Calculations on FeCaTeO6 [P312, No. 149] (120-degree spiral spin configuration) with B3PW91 yield a net magnetic moment of 0.00 μB/atom. With r2SCAN, we obtain for FePt2Ni [P4/mmm] (+2.25% shear strain between [110] and [001]) a net magnetic moment of 1.29 μB/atom. Calculations on GaFeTi2 [F-43m, No. 216] (constrained to the Mn2FeGa lattice) with PBEsol+SOC yield a net magnetic moment of 0.00 μB/atom. With SCAN+rVV10, we obtain for Al4Cr3 [I4/mmm, No. 139] ((001) biaxial strain, ε = -1.6%) a net magnetic moment of 0.30 μB/atom. Calculations on Eu2O2S [P-3m1, No. 164] with OFR2 yield a net magnetic moment of 2.40 μB/atom. Calculations on InCuAl2O5 [P3m1, No. 156] with revTPSS yield a net magnetic moment of 0.02 μB/atom. Calculations on Ni5Co [C2/m, No. 12] ((001) biaxial strain, ε = -1%) with optB88-vdW yield a net magnetic moment of 0.77 μB/atom. With PBEsol, we obtain for IrCdF6 [R-3, No. 148] (constrained to the HgIrF6 lattice) a net magnetic moment of 0.12 μB/atom. With PBEsol, we obtain for orthorhombic NiLuO3 (+2.25% shear, axes [010] and [100]) a net magnetic moment of 0.17 μB/atom. Calculations on Al2NiCe [Cmcm, No. 63] with mBEEF yield a net magnetic moment of 0.25 μB/atom. Calculations on Sc4Mn2Fe2Si3Ge [Pm] (-1.5% biaxial strain in the (010) plane) with PBEsol yield a net magnetic moment of 0.42 μB/atom. Calculations on VMgN2 [P6_3/mmc, No. 194] with OFR2 yield a net magnetic moment of 0.21 μB/atom. Calculations on GaCo4Ni3 [P4/mmm, No. 123] with mBEEF yield a net magnetic moment of 1.12 μB/atom. With PBEsol, we obtain for PrRbO2 [R-3m, No. 166] a net magnetic moment of 0.50 μB/atom. Calculations on GaCo6Fe5 [Cmmm, No. 65] (+1.5% shear, axes [001] and [010]) with HSE06 yield a net magnetic moment of 2.08 μB/atom. With PBEsol, we obtain for V2Al2BaO8 [P-3, No. 147] a net magnetic moment of 0.15 μB/atom.